{"formula": "ordered AlSe₀.₇₅S₀.₂₅", "sg": "P3m1", "xc": "PBE+D3(BJ)", "ρ [g/cm3]": 3.295, "average nearest-neighbor distance [Å]": 2.420, "a-axis lattice constant [Å]": 3.688, "cell length c [Å]": 16.13, "average nearest-neighbor distance at the 4-coordinate Al site [Å]": 2.456}
{"formula": "cubic BaCl2", "sg": "Fm-3m", "expt.": "a = 7.6 Å (cubic high-temperature, above 920 C); BaCl2 (Pnma): density = 3.89 g/cm³ (298 K)", "xc": "PBE", "ρ [g/cm3]": 3.425, "average nearest-neighbor distance [Å]": 3.201, "a-axis lattice constant [Å]": 7.392, "average nearest-neighbor distance at the 4-coordinate Cl site [Å]": 3.201}
{"formula": "Ga2CO", "sg": "P-6m2", "xc": "PBEsol", "ρ [g/cm3]": 5.992, "average nearest-neighbor distance [Å]": 2.015, "a-axis lattice constant [Å]": 3.489, "cell length c [Å]": 4.401, "average nearest-neighbor distance at the 5-coordinate Ga site [Å]": 2.089}
{"formula": "SnIn₇", "sg": "P6̄m2", "xc": "PBEsol", "ρ [g/cm3]": 7.492, "average nearest-neighbor distance at the 12-coordinate Sn site [Å]": 3.309}
{"formula": "ScB₃Sb₄", "sg": "Imm2", "case": "pressurized to 3 GPa", "xc": "rVV10", "ρ [g/cm3]": 5.506, "average nearest-neighbor distance [Å]": 2.269, "average distance from the Sb site to the atoms in its nearest-neighbour shell [Å]": 2.274}
{"formula": "Al₃NPAs", "sg": "Cm", "xc": "PBEsol", "ρ [g/cm3]": 3.216, "average nearest-neighbor distance [Å]": 2.112, "a-axis lattice constant [Å]": 18.99, "unit cell dimension b [Å]": 3.620, "cell length c [Å]": 6.381, "conventional unit cell angle β [degrees]": 109.0}
{"formula": "Ni₂CoW", "sg": "F4̄3m", "xc": "PBEsol", "ρ [g/cm3]": 12.92, "average nearest-neighbor distance [Å]": 2.468, "a-axis lattice constant [Å]": 5.700, "average nearest-neighbor distance at the 8-coordinate W site [Å]": 2.468}
{"formula": "MnKAs", "sg": "P4/nmm", "expt.": "a = 4.391, c = 7.791 Å (neutron powder diffraction)", "xc": "PBEsol", "ρ [g/cm3]": 4.011, "average nearest-neighbor distance [Å]": 2.758, "a-axis lattice constant [Å]": 4.176, "cell length c [Å]": 8.022, "average nearest-neighbor distance at the 13-coordinate K site [Å]": 3.554}
{"formula": "VWSe₄", "sg": "P6̄m2", "xc": "rev-vdW-DF2", "ρ [g/cm3]": 7.496, "average nearest-neighbor distance [Å]": 2.519, "a-axis lattice constant [Å]": 3.310, "cell length c [Å]": 12.85, "average nearest-neighbor distance at the 6-coordinate V site [Å]": 2.491}
{"formula": "BeLa2Sb2Te", "sg": "P-6m2", "xc": "r2SCAN", "ρ [g/cm3]": 4.669, "average nearest-neighbor distance [Å]": 2.762, "a-axis lattice constant [Å]": 4.785, "cell length c [Å]": 11.80, "average nearest-neighbor distance at the 6-coordinate Te site [Å]": 3.491}
{"formula": "ordered W₀.₇₅Mo₀.₂₅Se₂", "sg": "Pmm2", "xc": "PBE+D3(BJ)", "ρ [g/cm3]": 8.922, "average nearest-neighbor distance [Å]": 2.533, "a-axis lattice constant [Å]": 3.280, "unit cell dimension b [Å]": 12.77, "cell length c [Å]": 5.682, "average nearest-neighbor distance at the 3-coordinate Se site [Å]": 2.534}
{"formula": "SnTiSr₂O₆", "sg": "Fm3̄m", "case": "uniaxially strained by +2% along [110]", "xc": "PBEsol", "ρ [g/cm3]": 5.720, "average nearest-neighbor distance [Å]": 2.126, "shortest O–neighbor distance in the first coordination shell [Å]": 1.935, "maximum distance from O to its first-shell neighbors [Å]": 2.047, "mean transverse normal strain [%]": -0.499}
{"formula": "NiAgEuP₂", "sg": "I4̄m2", "xc": "PBEsol", "ρ [g/cm3]": 7.834, "average nearest-neighbor distance [Å]": 2.488, "a-axis lattice constant [Å]": 4.017, "cell length c [Å]": 9.994, "average nearest-neighbor distance at the 16-coordinate Eu site [Å]": 3.132}
{"formula": "PbHfNSb", "sg": "P3m1", "xc": "PBE", "ρ [g/cm3]": 9.059, "average nearest-neighbor distance [Å]": 2.463, "a-axis lattice constant [Å]": 3.477, "cell length c [Å]": 9.127, "average nearest-neighbor distance at the 3-coordinate Hf site [Å]": 2.055}
{"formula": "Ge₂Sc₂Te₅", "sg": "P3̄m1", "case": "P3̄m1-type order, 0% pairs of dissimilar atoms", "xc": "rev-vdW-DF2", "ρ [g/cm3]": 5.843, "average nearest-neighbor distance [Å]": 2.870, "a-axis lattice constant [Å]": 4.095, "cell length c [Å]": 34.17}
{"formula": "Cu₃Co₃FeW", "sg": "P4̄m2", "xc": "PBEsol", "ρ [g/cm3]": 11.11, "average nearest-neighbor distance [Å]": 2.498, "a-axis lattice constant [Å]": 3.546, "cell length c [Å]": 7.213, "average nearest-neighbor distance at the 12-coordinate W site [Å]": 2.536}
{"formula": "InAu₄Si", "sg": "C2", "xc": "PBEsol", "ρ [g/cm3]": 14.18, "average nearest-neighbor distance [Å]": 2.539, "a-axis lattice constant [Å]": 7.989, "unit cell dimension b [Å]": 4.962, "cell length c [Å]": 6.598, "conventional unit cell angle β [degrees]": 123.6}
{"formula": "WCo3", "sg": "Pm-3m", "xc": "PBEsol", "ρ [g/cm3]": 13.38, "average nearest-neighbor distance [Å]": 2.511, "a-axis lattice constant [Å]": 3.550, "average nearest-neighbor distance at the 12-coordinate W site [Å]": 2.511}
{"formula": "Mo₃Se₄Te₂", "sg": "P3̄m1", "xc": "rev-vdW-DF2", "ρ [g/cm3]": 7.205, "average nearest-neighbor distance [Å]": 2.598, "a-axis lattice constant [Å]": 3.355, "cell length c [Å]": 20.30, "average nearest-neighbor distance at the 6-coordinate Mo site [Å]": 2.623}
{"formula": "Al₄MoNb", "sg": "F222", "xc": "PBE", "ρ [g/cm3]": 5.090, "average nearest-neighbor distance [Å]": 2.696, "a-axis lattice constant [Å]": 5.034, "unit cell dimension b [Å]": 8.429, "cell length c [Å]": 9.127, "average nearest-neighbor distance at the 10-coordinate Nb site [Å]": 2.793}
{"formula": "Sn₂Au₂NiIn", "sg": "Immm", "xc": "PBEsol", "ρ [g/cm3]": 11.58, "average nearest-neighbor distance [Å]": 2.737, "a-axis lattice constant [Å]": 3.305, "unit cell dimension b [Å]": 4.275, "cell length c [Å]": 16.34, "average nearest-neighbor distance at the 8-coordinate Ni site [Å]": 2.677}
{"formula": "TiSe₂", "sg": "P4₂/nmc", "expt.": "TiSe2 (hexagonal, P-3m1): density = 5.26 g/cm³", "xc": "PBE", "ρ [g/cm3]": 5.286, "average nearest-neighbor distance [Å]": 2.575, "a-axis lattice constant [Å]": 4.466, "cell length c [Å]": 6.482, "average nearest-neighbor distance at the 4-coordinate Ti site [Å]": 2.575}
{"formula": "Ni₂SO", "sg": "P4/mmm", "xc": "PBEsol", "remark": "doubtful", "ρ [g/cm3]": 6.399, "average nearest-neighbor distance [Å]": 2.186, "a-axis lattice constant [Å]": 3.133, "cell length c [Å]": 4.373, "average nearest-neighbor distance at the 6-coordinate Ni site [Å]": 2.206}
{"formula": "CuSbI₄", "sg": "P2/m", "xc": "LDA", "ρ [g/cm3]": 5.900, "average nearest-neighbor distance [Å]": 2.815, "a-axis lattice constant [Å]": 6.658, "unit cell dimension b [Å]": 4.089, "cell length c [Å]": 7.177, "conventional unit cell angle β [degrees]": 93.60}
{"formula": "Sb₂Ga₃AlP₆", "sg": "P1", "xc": "PBE", "ρ [g/cm3]": 4.142, "average nearest-neighbor distance [Å]": 2.429, "a-axis lattice constant [Å]": 3.943, "unit cell dimension b [Å]": 6.756, "cell length c [Å]": 10.27, "average nearest-neighbor distance at the 4-coordinate Sb site [Å]": 2.711}
{"formula": "ZrTi₂S₃Se₃", "sg": "P3m1", "xc": "PBE+D3(BJ)", "ρ [g/cm3]": 4.694, "average nearest-neighbor distance [Å]": 2.519, "a-axis lattice constant [Å]": 3.513, "cell length c [Å]": 17.22, "average nearest-neighbor distance at the 6-coordinate Ti site [Å]": 2.496}
{"formula": "Ag₂Se", "sg": "Pn3̄m", "expt.": "Ag2Se (P212121): density = 8 g/cm³", "xc": "PBEsol", "ρ [g/cm3]": 5.594, "average nearest-neighbor distance [Å]": 2.422, "a-axis lattice constant [Å]": 5.593, "average nearest-neighbor distance at the 4-coordinate Se site [Å]": 2.422}
{"formula": "Ta₂W₂SSe₇", "sg": "P3m1", "xc": "PBE+D3(BJ)", "ρ [g/cm3]": 8.959, "average nearest-neighbor distance [Å]": 2.543, "a-axis lattice constant [Å]": 3.338, "cell length c [Å]": 25.25, "average nearest-neighbor distance at the 6-coordinate Ta site [Å]": 2.552}
{"formula": "HgPd₃", "sg": "I4/mmm", "xc": "PBEsol", "ρ [g/cm3]": 13.72, "average nearest-neighbor distance [Å]": 2.811, "a-axis lattice constant [Å]": 3.975, "cell length c [Å]": 7.963, "average nearest-neighbor distance at the 12-coordinate Pd site [Å]": 2.813}
{"formula": "ScLaO₃", "sg": "P3m1", "expt.": "ScLaO3 (perovskite, Pnma): density = 5.786 g/cm³ (from unit-cell volume)", "xc": "r2SCAN", "ρ [g/cm3]": 5.595, "average nearest-neighbor distance [Å]": 2.233, "a-axis lattice constant [Å]": 3.696, "cell length c [Å]": 17.45, "average nearest-neighbor distance at the 4-coordinate Sc site [Å]": 2.149}
{"formula": "Au₂Cu₂O₅", "sg": "P3̄m1", "xc": "PBE+D3(BJ)", "ρ [g/cm3]": 9.901, "average nearest-neighbor distance [Å]": 2.148, "a-axis lattice constant [Å]": 3.264, "cell length c [Å]": 10.93, "average nearest-neighbor distance at the 6-coordinate Cu site [Å]": 2.189}
{"formula": "LuF3", "sg": "Pm-3m", "expt.": "LuF3 (Pnma): density = 8.3 g/cm³", "xc": "PBE", "ρ [g/cm3]": 5.020, "average nearest-neighbor distance [Å]": 2.125, "a-axis lattice constant [Å]": 4.249, "average nearest-neighbor distance at the 6-coordinate Lu site [Å]": 2.125}